Calculated properties

Task: estimate the r²SCAN result for Co2LaB2 (I4/mmm).
Answer: volume per atom 13.2 Å^3/atom

Task: estimate the MACE-MPA-0 (machine-learned potential) result for Al4N2PAs (Cm).
Answer: volume per atom 15.6 Å^3/atom